Task: estimate the rev-vdW-DF2 result for CH$_3$CH(CH$_3$)OH_ads on iridium (111).
Answer: change in zero-point energy upon adsorption 0.02 eV, net Bader charge of the adsorbate 0.10 e, adsorption-induced work function change at a coverage of one adsorbate per 1.03 nm² -1.07 eV and highest harmonic vibrational frequency of the adsorbate 3491 cm-1

Q: What does rev-vdW-DF2 give for SiO_ads on ruthenium (0001)?
A: The change in zero-point energy upon adsorption is 0.05 eV, the net Bader charge of the adsorbate is -0.05 e, the adsorption-induced work function change at a coverage of one adsorbate per 1.02 nm² is 0.06 eV and the highest harmonic vibrational frequency of the adsorbate is 861 cm-1.

Q: What does rev-vdW-DF2 give for the CH$_2$CH$_2$CH$_2$CH$_2$CH$_2$ ring adsorbed on Rh(211)?
A: The change in zero-point energy upon adsorption is -0.07 eV, the net Bader charge of the adsorbate is 0.04 e, the adsorption-induced work function change at a coverage of one adsorbate per 1.07 nm² is -0.64 eV and the highest harmonic vibrational frequency of the adsorbate is 2999 cm-1.

Task: estimate the rev-vdW-DF2 result for MoOBr$_3$ on a tetragonal MoSi$_2$(110) surface terminated by both Mo and Si atoms.
Answer: change in zero-point energy upon adsorption 0.02 eV, net Bader charge of the adsorbate -1.22 e, adsorption-induced work function change at a coverage of one adsorbate per 1.25 nm² 0.38 eV and highest harmonic vibrational frequency of the adsorbate 679 cm-1

Task: estimate the rev-vdW-DF2 result for PF$_3$_ads on molybdenum (110).
Answer: change in zero-point energy upon adsorption 0.03 eV, net Bader charge of the adsorbate -0.52 e, adsorption-induced work function change at a coverage of one adsorbate per 1.12 nm² 0.30 eV and highest harmonic vibrational frequency of the adsorbate 772 cm-1

Q: What does rev-vdW-DF2 give for adsorbed TiI4 on Si–Ti-terminated C54-TiSi2(131) (lattice constants ordered a < b < c) (remark: some starts fell apart, so it may be short-lived)?
A: The change in zero-point energy upon adsorption is 0.01 eV, the net Bader charge of the adsorbate is -0.69 e, the adsorption-induced work function change at a coverage of one adsorbate per 1.11 nm² is 0.13 eV and the highest harmonic vibrational frequency of the adsorbate is 253 cm-1.

Task: estimate the rev-vdW-DF2 result for CH3C(O)CHO adsorbed on Cu(111).
Answer: change in zero-point energy upon adsorption 0.04 eV, net Bader charge of the adsorbate -0.88 e, adsorption-induced work function change at a coverage of one adsorbate per 0.9 nm² -0.37 eV and highest harmonic vibrational frequency of the adsorbate 3027 cm-1

Task: estimate the rev-vdW-DF2 result for SiHBr$_3$ adsorbed on the Si-terminated (112) surface of tetragonal WSi$_2$.
Answer: change in zero-point energy upon adsorption 0.02 eV, net Bader charge of the adsorbate -0.02 e, adsorption-induced work function change at a coverage of one adsorbate per 1.24 nm² -0.30 eV and highest harmonic vibrational frequency of the adsorbate 2210 cm-1